tetragonal BaCaMnCoO5 in I4/mmm, +2% uniaxial strain along [001], other dimensions held / DFT (PBEsol) (remark: doubtful) / elastic strain energy 2.593 meV/atom / axial stress under uniaxial loading (tensile positive) 3.755 GPa
triclinic SnC2N2Se2 in P-1, at 2 GPa / evGW0@r²SCAN / calculated direct band gap 3.480 eV